Calculated properties

When interstitial O atom in the vicinity of the a-SiO2/a-InGaZnO4 interface (site 4.7 Å deep on the a-InGaZnO4 side of interface 1, coordination 1 Ga + 1 In + 1 O for q = +2, 2 Ga + 2 In for q = -2) is calculated with HISS (remark: one site in one model; the defect moves or rebonds away from this site; its depth differs with its charge; the same calculation in HSE06 missed its lab check), the thermodynamic transition level ε(+2/0) relative to the valence band maximum of amorphous InGaZnO4 is 1.37 eV.
We ran HISS on N on O's site near the interface of amorphous Al2O3 on amorphous InGaZnO4 (6.5 Å into the amorphous InGaZnO4 from interface 1) (remark: one site in one model; a metastable level in HSE06; the glass itself may hold the carrier; includes a wider rearrangement of the stack; a lower state of another sort isn't counted; an unsure charge correction; its depth differs with its charge; the same calculation in HSE06 missed its lab check) and found that its thermodynamic transition level ε(+6/+5) relative to the valence band maximum of amorphous InGaZnO4 is 0.60 eV and its thermodynamic transition level ε(+5/+4) relative to the valence band maximum of amorphous InGaZnO4 is 2.57 eV.
We ran TASK on C_O with added H near the a-HfO2/a-InGaZnO4 interface (1.0 Å from interface 2 on the amorphous InGaZnO4 side) (remark: one site in one model; a metastable level in HSE06; the glass itself may hold the carrier; the same calculation in HSE06 missed its lab check) and found that its thermodynamic transition level ε(+2/+1) relative to the valence band maximum of amorphous InGaZnO4 is 1.65 eV and its thermodynamic transition level ε(0/-1) relative to the valence band maximum of amorphous InGaZnO4 is 1.52 eV.